Simulation summary

Calculations on (Ba, Ta) co-doped monoclinic ZrO₂ (P21/c) with 6.25% Ba and 12.5% Ta on the cation sites (zero pressure, one Zr₂₆Ta₄Ba₂O₆₄ SQS) with hybrid DFT (HSE06) (remark: not checked against measurements; the monoclinic phase is strongly distorted) yield a calculated VBM–CBM gap (counting any defect levels) of 5.0 eV.
Calculations on Va_Ge–Hᵢ in Ge-I (S = 1/2 center of roughly Cs symmetry in charge state -2, lattice constants from experiment) with PBEsol on HSE06 geometries (remark: probably depends on the cell's size; sensitive to the k-mesh) yield a total spin population on the Ge atoms of 0.98 electrons and a total spin population on the H atoms of 0.02 electrons.
With RPBE + harmonic transition-state theory on rescaled r²SCAN geometries and vibrations, we obtain for interstitial nitrogen diffusion in tetragonal IrO₂ in P4₂/mnm (in its equilibrium configuration N kicks out a host O atom and occupies its site) (remark: not checked against measurements; most of the impurity would be trapped at vacancies, so a measured diffusivity would be lower) a log10 of the diffusion coefficient in m²/s at 100 °C of -36.9, a log10 of the diffusion coefficient in m²/s at 400 °C of -23.1, a log10 of the diffusion coefficient in m²/s at 800 °C of -16.7, an activation energy for diffusion from the Arrhenius slope at 400 °C of 2.30 eV and a common logarithm of the diffusion frequency factor D₀ in m²/s at 400 °C of -5.9.
With r²SCAN+rVV10, we obtain for (Ba, Nb) co-doped monoclinic Hf₀.₅Zr₀.₅O₂ (P21/c) with 6.25% Ba and 12.5% Nb on the cation sites (zero pressure, one Hf₁₃Zr₁₃Nb₄Ba₂O₆₄ SQS) (remark: the monoclinic phase is strongly distorted) a crystal density of 7.483 g cm⁻³ and an effective polar phonon frequency of 314 cm⁻¹.
Calculations on the reaction Ir(CO)* → Ir* + CO* on Si-terminated IrSi(011) (axes b < a < c) precovered with 15.3 Si per nm² (1.57 nm² cell) with RPBE//rev-vdW-DF2 (remark: this method puts whole depositions too far uphill; the surface itself rearranges; the layer rearranges into a lower form than its reference; an adsorbed state may be short-lived; the layer is metastable) yield a surface reaction energy ΔE, each adsorbate in its own cell of 0.82 eV.
With optB86b-vdW, we obtain for the HfS₂(1L)/Ga₂S₃(1L) stack (polar Ga₂S₃, α-In₂Se₃ prototype) (1×1 on 1×1 supercell, polar layer strained to match, polarization pointing away from HfS₂, which sits on the sixfold-coordinated side) (remark: not checked against measurements; this method probably binds layers somewhat too strongly) a binding energy between the layers of 21.43 meV/Å².
Calculations on a Hf atom (bonded to 4 N, and to N of the surface) of intact adsorbed Hf(NMe2)4 on amorphous Si₃N₄ surface bearing 4.3 F nm⁻² and 4.3 NH nm⁻² (coverage = 0.86/nm2) with r²SCAN on r²SCAN+rVV10 geometries (remark: one small patch, and a learned potential made the glass; the surface is metastable, as it has a lower form) yield a ground-state Bader charge of Hf of 2.36 e, a final-state Bader charge of Hf, including the core-hole charge of 2.35 e and a Bader electron gain ΔN of the adsorbate in response to core ionization (overestimates the transferred charge) of 0.16.
Calculations on surface decomposition of CH₃CCH₂* to CH₂CCH₂* + H* on the Al termination of NiAl(100) with rev-vdW-DF2 (remark: not checked against measurements) yield a surface reaction energy ΔE, each adsorbate in its own cell of -0.41 eV.
Calculations on an In atom (bonded to 6 O; to 5 O without the defect; 2.73 Å from the defect) at an O vacancy holding one H (charge +1; as H on metal; the missing O was bonded to 2 In and 1 Zn; nearest metals In at 2.1 Å, Zn at 2.5 Å, Zn at 2.6 Å, In at 2.7 Å and Zn at 3.2 Å) in amorphous 2:1:2 indium-gallium-zinc oxide with HSE06 on r²SCAN geometries (remark: such values missed their lab check, which had only other elements; a learned potential made the glass) yield a ¹¹⁵In NQCC (C_Q) of 315 MHz.
With ωB97M-V/SMD//B3LYP-D4, we obtain for the aqueous-phase oxidation of Si(OH)₃-Si(SiH₃)₃ (a model cluster for silicon) by HO₂⁻ at the Si-Si bond (3 more waters included explicitly, 1 mol dm⁻³ etchant, oxidation proceeds stepwise) (remark: this method missed its lab check; the change with temperature is unreliable) an overall free-energy barrier ΔG‡ (80 °C, largest climb from the reactants or any earlier minimum) of 42.0 kJ mol⁻¹ and a log10 of the pseudo-first-order Eyring rate constant per bond in s⁻¹ at 80 °C and 1 mol/L etchant of 6.7.
With r²SCAN+rVV10, we obtain for a wurtzite-phase Al₀.₆₇Sc₀.₃₃N(0001) layer between two platinum (111) contacts held at the same potential (8 cation planes thick, ordered alloy with zigzag chains of the rarer cation, fcc Pt strained to fit the film, abrupt single-domain model, with Ga in place of all the outermost cations at its top interface, polarized away from the top interface, planes counted from the interface that the polarization points away from) (remark: not checked against measurements) a N(EF) in cation plane 7 of 0.0091 per eV per cation and a N(EF) in cation plane 8 of 0.017 per eV per cation.
With r²SCAN on HSE06 geometries, we obtain for Cd_Si in zinc-blende Si₀.₅Ge₀.₅ (an ordered alloy, charge -1, spin 1/2, about Cs symmetry, nucleus: Cd with 4 Ge at 2.51 to 2.63 Å, part of the defect, 2.63 Å from the atom with the most spin) (remark: sensitive to the k-mesh) a spin density integrated over the atom's Voronoi cell of 0.091 electrons.
Calculations on Ir_Ti in tetragonal BaTiO₃ with DD-RSH-CAM (remark: the perfect host is probably unstable at 0 K; spin-orbit coupling matters here, and is left out; less sure for a partly filled d or f shell) yield a transition level ε(3+/2+) measured from the VBM of 0.61 eV, a transition level ε(3+/2+) measured down from the CBM of 3.71 eV, a transition level ε(2+/+) measured from the VBM of 1.67 eV and a transition level ε(2+/+) measured down from the CBM of 2.65 eV.
Calculations on a surface N atom (bonded to 5 Ti, and to Al of the adsorbate; level with the adsorbate-free surface's top heavy atom) beside the adsorbed product of the step AlMe2Cl → AlMeCl* + Me* on pristine TiN (100) facet (coverage = 0.86/nm2) with r²SCAN on r²SCAN+rVV10 geometries (remark: the program warned about the relaxation's electronic state; the product may have lower forms) yield a ground-state Bader charge of N of -1.98 e and a final-state Bader charge of N, including the core-hole charge of -1.60 e.
With CCSD(T) with measured sublimation enthalpies and rev-vdW-DF2's formation energy of the solid, we obtain for the reaction TiF4(g) + 11/4 Si3H8(g) → TiSi2(s) + 1/2 SiF2(g) + 3 SiH3F(g) + H2(g) + 11/4 SiH4(g) a reaction enthalpy ΔH at T = 298 K of -1.88 eV.
With DFT (r2SCAN), we obtain for an O atom (bonded to 2 In and 2 Zn; 2.61 Å from the defect) at an O vacancy (charge +2; the missing O was bonded to 4 In; nearest metals In at 2.3 Å, In at 2.4 Å, In at 2.4 Å, Zn at 2.8 Å and In at 3.3 Å) in amorphous 1:1:2 indium-gallium-zinc oxide (remark: such values missed their lab check; a learned potential made the glass; includes a lasting rearrangement of the glass) an oxygen-17 quadrupolar coupling C_Q of 2.92 MHz and an asymmetry ηQ of the quadrupole coupling tensor of 0.64.
With r²SCAN ΔSCF, we obtain for F_O–Y_Hf in ordered Hf₀.₅Zr₀.₅O₂ in Pc (polar orthorhombic phase, Hf and Zr in alternate (001) planes, charge -2, on the O site with 2 Zr at 2.04 to 2.16 Å and 1 Hf at 2.13 Å, atom: Y with 7 O at 2.15 to 2.56 Å and 1 F at 2.35 Å, part of the defect) (remark: such values missed their lab check, which had only other elements; less sure, as charge may have moved towards the hole) a ΔEB(Y 3d) relative to Y_Hf (q = -1) of 0.02 eV and a final-state screening term in ΔEB(Y 3d) relative to Y_Hf(q = -1) of -0.14 eV.
With PW6B95-D3(BJ)//ωB97X-D3(BJ), we obtain for the reactant complex of the gas-phase reaction Mo(N(CH3)2)4 + C6H5OH → Mo(OC6H5)(N(CH3)2)3 + HN(CH3)2 (singlet; second reactant: a molecular model of a phenolic hydroxyl; surface modeled: an oxidised carbon mask, or a resist) (remark: not checked against measurements) a H − H(separated reactants) at 298 K of -28.6 kJ mol⁻¹.
With PBEsol ΔSCF on r²SCAN+rVV10 geometries, we obtain for a surface Si atom (bonded to 4 O, and to O of the adsorbate; 1.5 Å below the adsorbate-free surface's top heavy atom) beside intact adsorbed O3 on dehydrated amorphous SiO₂ with strained, exposed Si sites and 1.4 free OH/nm² (coverage = 0.69/nm2) (remark: its lab check passed, but had no case like this; one small patch, and a learned potential made the glass; the surface is metastable, as it has a lower form; less sure, as electrons probably drifted into a level that the hole pulls down) a BE(Si 2p3/2) relative to E_vac of the surface prior to adsorption (single-line experimental calibration) of 109.15 eV and a Si 2p3/2 CLS relative to the substrate component of 0.58 eV.
With HSE06 on r²SCAN geometries, we obtain for an In atom (bonded to 6 O; 3.87 Å from the defect) at an O vacancy with one H 2.1 Å away (charge -1; as H on metal; the missing O was bonded to 2 In and 1 Ga; the metals nearest to the vacant site are Ga at 1.5 Å, In at 1.7 Å, In at 2.3 Å, Ga at 3.8 Å and In at 3.9 Å) in amorphous 2:1:1 indium-gallium-zinc oxide (remark: such values missed their lab check, which had only other elements; a learned potential made the glass; metals trap two of the electrons, and in HSE06 such forms are almost never as stable as charge +1) a ¹¹⁵In NQCC (C_Q) of 146 MHz.
With LAK on r²SCAN geometries, we obtain for an O atom (bonded to 2 Ga and 1 Zn; 3.24 Å from the defect) at an O vacancy with one H 4.0 Å away (charge -1; as H on metal; the missing O was bonded to 2 In and 1 Ga; the metals nearest to the vacant site are Zn at 1.7 Å, In at 2.0 Å, In at 2.5 Å, Zn at 3.0 Å and Ga at 3.5 Å) in melt-quenched amorphous InGaZnO₄ (quench rate 270 K/ps) (remark: such values missed their lab check; a learned potential made the glass; it may ionize in a larger cell; metals trap two of the electrons, and in HSE06 such forms are almost never as stable as charge +1) an oxygen-17 quadrupolar coupling C_Q of 5.06 MHz.
Calculations on the gas-phase dissociative ionization e⁻ + CoCp(CO)(NCMe) → CoCp(CO) + MeCN⁺ + 2 e⁻ (NCMe: acetonitrile) with ωB97M-V//ωB97X-D3(BJ) (remark: not checked against measurements; the double hybrid and the other functionals disagree; a ground state's spin is unsure) yield a 0 K thermochemical limit for the reaction of 12.23 eV.
With DFT (r2SCAN), we obtain for S substituting for Si at the coincidence interface of C54 TiSi₂(001) with N-terminated wurtzite AlN(000-1) (lowest-energy site, 1 solute per 0.79 nm², 4:9 surface-cell match, 0.1° rotation, AlN strained 2.5% and 1.9%, a < b < c setting) (remark: an idealized interface, with no sites tried inside the AlN) a shortest S-Ti distance from the solute of 2.31 Å, a shortest S-Si distance from the solute of 2.78 Å, a Bader charge of the sulfur solute of -1.20 e and a V_Vor(S solute) of 14.9 Å3.
Calculations on the second transition state in the aqueous cleavage of the Ge-Ge bond of Ge(OH)2F-GeH3 (a cluster model of germanium) by HF (3 further explicit waters, etchant at 1 mol/L, associative path; at this point: Ge-Ge breaks and H transfer) with B3LYP-D4/C-PCM yield an interatomic distance r(Ge-Ge) for the bond to the departing group of 3.539 Å and a magnitude of the unstable-mode frequency of 90 cm⁻¹.